Q: What does HISS give for a thin (100)-oriented layer of TaMg2N3 (approximately 10 Å in thickness, {11-20}-oriented in the parent hexagonal frame, cadmium in place of the outermost magnesium)?
A: The electron affinity is 2.67 eV.

Task: estimate the PBEsol+D3 result for the (100) face of BaBF5 in Pmn21 (t_film = 12.4 Å).
Answer: electron affinity 0.85 eV